DFT results

At the BEEF-vdW, on RPBE's structures level, the (001) surface of Pt7Te (I4/mmm) (slab: large) shows a BEEF-vdW hydrogen adsorption energy E_ads of 0.82 eV, a BEEF-vdW adsorption energy of OOH of 3.98 eV and a ΔΔE_ads(H − OOH) from DFT with BEEF-vdW of -3.16 eV.
At the r²SCAN level, AlRhGe (F-43m, No. 216) shows a formation energy per atom of -0.5 eV per atom.